{"compound": "Y2SnBi", "space_group": "Cmcm", "method": "r2SCAN+rVV10", "44 component of the elastic stiffness tensor in Voigt notation [GPa]": 17.3, "55 component of the elastic stiffness tensor in Voigt notation [GPa]": 72.9, "66 component of the elastic stiffness tensor in Voigt notation [GPa]": 28.2}